Simulation summary

- Ta4MnSi (space group P4/mcc), (101) surface, 7.8 Å film: LDA (remark: doubtful: it includes the strain energy of another functional's geometry) E_surf 3.09 J/m^2
- CaMg5Sn6 (space group C2/m), (010) surface, 21.5 Å film: rev-vdW-DF2 (remark: doubtful: it includes the strain energy of another functional's geometry) E_surf 0.57 J/m^2
- monoclinic PdBaO3 (space group C2/m, No. 12), (010) facet, 11.3 Å film: r²SCAN E_surf 0.80 J/m^2
- Heusler SnPd2Hf, (110) facet, 11.5 Å film: r²SCAN E_surf 1.39 J/m^2
- orthorhombic Ga3NiMg2 (space group Cmcm, No. 63), (010) facet, 8.5 Å film: HSE06 (remark: doubtful: it includes the strain energy of another functional's geometry) E_surf 1.12 J/m^2
- Ir2Cu3Al3 (space group P3m1), (11-20) surface, 6.2 Å film: PBEsol E_surf 1.75 J/m^2
- tetragonal CuAu (space group I4_1/amd, No. 141), (100) facet, 11.3 Å film: vdW-DF3-opt2 (remark: doubtful: it includes the strain energy of another functional's geometry) E_surf 1.47 J/m^2
- monoclinic V2Ta3C5 (space group C2/m, No. 12), (100) facet, 17.7 Å film: PET-OMAD-S (machine-learned potential) E_surf 3.52 J/m^2